α-cristobalite SiO2(101) with 4.9 F per nm², ligand transfer F* + SiHCl(CH3)2 → H* + SiFCl(CH3)2, which hands H to a top Si atom (originally bonded to 3 O and 1 F), 1.63 nm² cell
functional: r2SCAN+rVV10
length of the new H-Si bond in the product: 1.46 Å